Computed values

Mo3Cu (Pm-3n), on the lattice of Mo3Al; DFT-HSE06; calculated energy gap: 0.00 eV
Al2O3 (Pnma); DFT-r2SCAN; wavenumber of the lowest-lying optical phonon at the Brillouin zone centre (negative if imaginary): -25.42 cm^-1; n_avg (long-wavelength limit, mean over directions): 1.669; vs observed: Al2O3 (sapphire, R-3c): refractive index = 1.761 (single crystal, at 775 nm)
Ba2Cd3Ge (R-3m); DFT-HSE06; near-Fermi-level density of states (DOS, window half-width ≈ 0.2 eV): 0.574 states/eV per atom; Hill-averaged shear modulus GH: 18.69 GPa; Hill-averaged Young's modulus: 47.64 GPa; elastic stiffness constant C11: 64.08 GPa; elastic stiffness constant C12: 24.42 GPa; elastic stiffness constant C13: 22.86 GPa
HfMoSe2Te2 (P3m1); DFT-r2SCAN; calculated energy gap: 0.00 eV
MoPtAl2 (P4/mmm); DFT-r2SCAN; near-Fermi-level density of states (DOS, window half-width ≈ 0.2 eV): 0.698 states/eV per atom; ⟨vF⟩: 3.068 10⁵ m/s; Drude plasma energy ħω_p averaged over directions: 4.385 eV; ħω_p,ab: 4.757 eV; bare c-axis plasma frequency ωp,c: 3.524 eV; direction-averaged ρλ: 13.55 10⁻¹⁶ Ω m²
KLi2F3 (Immm), -1.6% biaxial strain in the (010) plane; DFT-r2SCAN; strain energy Es: 1.799 meV/atom; average in-plane stress (tensile positive): -1.641 GPa
TiRu2Al3 (P4/mmm); OFR2; near-Fermi-level density of states (DOS, window half-width ≈ 0.2 eV): 0.687 states/eV per atom
ZrTaC2 (R-3m); DFT-r2SCAN; near-Fermi-level density of states (DOS, window half-width ≈ 0.2 eV): 0.271 states/eV per atom; ⟨vF⟩: 7.640 10⁵ m/s; Drude plasma energy ħω_p averaged over directions: 6.223 eV; ħω_p,ab: 6.080 eV; bare c-axis plasma frequency ωp,c: 6.500 eV; direction-averaged ρλ: 10.54 10⁻¹⁶ Ω m²
calcium diazenide (I4/mmm); DFT-PBEsol; θD^el: 544.1 K
Al3BN2As2 (Cm); DFT (LDA); near-Fermi-level density of states (DOS, window half-width ≈ 0.2 eV): 0.054 states/eV per atom
PdAg5 (Cmmm), +2.4% biaxial strain in the (100) plane; MS-B86bl; near-Fermi-level density of states (DOS, window half-width ≈ 0.2 eV): 0.286 states/eV per atom
ordered CdSnP1.5Sb0.5 (C2); DFT (LDA); calculated energy gap: 0.16 eV